First-principles data

ωB97M-V//ωB97X-D3(BJ) predicts that the homogeneous gas-phase protolytic reaction between BHBr₂ and H₂ producing BH₂Br and HBr has an Eckart tunnelling correction κ for the highest-energy TS at 100 °C of 1.6, an Eckart tunnelling correction κ for the highest-energy TS at 200 °C of 1.3, an Eckart tunnelling correction κ for the highest-energy TS at 300 °C of 1.2 and an Eckart tunnelling correction κ for the highest-energy TS at 400 °C of 1.1. ωB97M-V//ωB97X-D3(BJ) gives the gas-phase protolysis Pt(MeCp)(CH3)3 + CH3C(O)OH → Pt(CH3C(O)O)(MeCp)(CH3)2 + CH4 an Eckart tunnelling correction κ for the highest-energy TS at 100 °C of 4.3, an Eckart tunnelling correction κ for the highest-energy TS at 200 °C of 2.3, an Eckart tunnelling correction κ for the highest-energy TS at 300 °C of 1.7 and an Eckart tunnelling correction κ for the highest-energy TS at 400 °C of 1.5. ωB97M-V//ωB97X-D3(BJ) predicts that the ligand-exchange pathway from Ta(CH₃)₃Cl₂ + GeH₄ to TaH(CH₃)₂Cl₂ + GeH₃CH₃ in the gas phase has an Eckart tunnelling correction κ for the highest-energy TS at 100 °C of 1.1, an Eckart tunnelling correction κ for the highest-energy TS at 200 °C of 1, an Eckart tunnelling correction κ for the highest-energy TS at 300 °C of 1 and an Eckart tunnelling correction κ for the highest-energy TS at 400 °C of 1. ωB97M-V//ωB97X-D3(BJ) predicts that the gas-phase silylation MoH2Cp2 + Si2Cl6 → MoH(SiCl3)Cp2 + SiHCl3 has an Eckart tunnelling correction κ for the highest-energy TS at 100 °C of 1, an Eckart tunnelling correction κ for the highest-energy TS at 200 °C of 1, an Eckart tunnelling correction κ for the highest-energy TS at 300 °C of 1 and an Eckart tunnelling correction κ for the highest-energy TS at 400 °C of 1. ωB97M-V//ωB97X-D3(BJ) gives the gas-phase protolysis SiCl(CH3)3 + CH3SH → SiCl(CH3)2(SCH3) + CH4 an Eckart tunnelling correction κ for the highest-energy TS at 100 °C of 1.7, an Eckart tunnelling correction κ for the highest-energy TS at 200 °C of 1.4, an Eckart tunnelling correction κ for the highest-energy TS at 300 °C of 1.2 and an Eckart tunnelling correction κ for the highest-energy TS at 400 °C of 1.2. ωB97M-V//ωB97X-D3(BJ) gives the reaction RuOF₄(g) + SiHCl₃(g) → RuO(SiCl₃)F₃(g) + HF(g) an Eckart tunnelling correction κ for the highest-energy TS at 100 °C of 3.6, an Eckart tunnelling correction κ for the highest-energy TS at 200 °C of 2, an Eckart tunnelling correction κ for the highest-energy TS at 300 °C of 1.6 and an Eckart tunnelling correction κ for the highest-energy TS at 400 °C of 1.4. ωB97M-V//ωB97X-D3(BJ) (ωB97X-V for some structures) gives the gas-phase ligand exchange MoI4 + SiH2Cl2 → MoHI3 + SiHCl2I an Eckart tunnelling correction κ for the highest-energy TS at 100 °C of 1, an Eckart tunnelling correction κ for the highest-energy TS at 200 °C of 1, an Eckart tunnelling correction κ for the highest-energy TS at 300 °C of 1 and an Eckart tunnelling correction κ for the highest-energy TS at 400 °C of 1. ωB97M-V//ωB97X-D3(BJ) predicts that the gas-phase ligand exchange between Ta(N(CH₃)₂)5 and SiH₂Cl₂ yielding Ta(N(CH₃)₂)4(SiHCl₂) and HN(CH₃)₂ has an Eckart tunnelling correction κ for the highest-energy TS at 100 °C of 2.9, an Eckart tunnelling correction κ for the highest-energy TS at 200 °C of 1.9, an Eckart tunnelling correction κ for the highest-energy TS at 300 °C of 1.6 and an Eckart tunnelling correction κ for the highest-energy TS at 400 °C of 1.4. ωB97M-V//ωB97X-D3(BJ) gives the gas-phase ligand exchange Rh(EtCp)(CO)2 + AlCl3 → RhCl(CO)2 + Al(EtCp)Cl2 an Eckart tunnelling correction κ for the highest-energy TS at 100 °C of 1, an Eckart tunnelling correction κ for the highest-energy TS at 200 °C of 1, an Eckart tunnelling correction κ for the highest-energy TS at 300 °C of 1 and an Eckart tunnelling correction κ for the highest-energy TS at 400 °C of 1. ωB97M-V//ωB97X-D3(BJ) gives the gas-phase abstraction reaction Al(CH₃CH(CH₃)O)(CH₃)₂ + O → Al(CH₃C(CH₃)O)(CH₃)₂ + OH an Eckart tunnelling correction κ for the highest-energy TS at 100 °C of 1, an Eckart tunnelling correction κ for the highest-energy TS at 200 °C of 1, an Eckart tunnelling correction κ for the highest-energy TS at 300 °C of 1 and an Eckart tunnelling correction κ for the highest-energy TS at 400 °C of 1. ωB97M-V//ωB97X-D3(BJ) predicts that the gas-phase ligand transfer Mo(N(CH₃)₂)4 + Al(CH₃)₃ -> Mo(N(CH₃)₂)3(CH₃) + Al(N(CH₃)₂)(CH₃)₂ has an Eckart tunnelling correction κ for the highest-energy TS at 100 °C of 1, an Eckart tunnelling correction κ for the highest-energy TS at 200 °C of 1, an Eckart tunnelling correction κ for the highest-energy TS at 300 °C of 1 and an Eckart tunnelling correction κ for the highest-energy TS at 400 °C of 1. ωB97M-V//ωB97X-D3(BJ) gives the gas-phase protolysis Co(EtCp)2 + CH3OH → Co(CH3O)(EtCp) + EtCpH (EtCpH: 1-ethylcyclopentadiene) an Eckart tunneling factor at the highest transition state at 100 °C, quartet path of 1, an Eckart tunneling factor at the highest transition state at 200 °C, quartet path of 1, an Eckart tunneling factor at the highest transition state at 300 °C, quartet path of 1 and an Eckart tunneling factor at the highest transition state at 400 °C, quartet path of 1. ωB97M-V//ωB97X-D3(BJ) predicts that the gas-phase oxidative addition Ru(acac)2(CO) + CH3CH2I → Ru(C2H5)(acac)2I(CO) (acac: acetylacetonate) has an Eckart tunnelling correction κ for the highest-energy TS at 100 °C of 1, an Eckart tunnelling correction κ for the highest-energy TS at 200 °C of 1, an Eckart tunnelling correction κ for the highest-energy TS at 300 °C of 1 and an Eckart tunnelling correction κ for the highest-energy TS at 400 °C of 1. ωB97M-V//ωB97X-D3(BJ) predicts that the reaction of Rh(C5H7O2)(cod) with BCl₃ in the gas phase to give Rh(cod)Cl and BCl₂OC(CH₃)(CHC(CH₃)(O)) (acac: acetylacetonate, cod: 1,5-cyclooctadiene) has an Eckart tunnelling correction κ for the highest-energy TS at 100 °C of 1, an Eckart tunnelling correction κ for the highest-energy TS at 200 °C of 1, an Eckart tunnelling correction κ for the highest-energy TS at 300 °C of 1 and an Eckart tunnelling correction κ for the highest-energy TS at 400 °C of 1. ωB97M-V//ωB97X-D3(BJ) (ωB97X-V for some structures) predicts that the gas-phase abstraction Ni(tmeda)Cl2 + OH → Ni(CH3N(CH2)CH2CH2N(CH3)CH3)Cl2 + H2O (tmeda: tetramethylethylenediamine) (remark: spin-contaminated) has an Eckart tunnelling correction κ for the highest-energy TS at 100 °C of 3.3, an Eckart tunnelling correction κ for the highest-energy TS at 200 °C of 2, an Eckart tunnelling correction κ for the highest-energy TS at 300 °C of 1.6 and an Eckart tunnelling correction κ for the highest-energy TS at 400 °C of 1.4.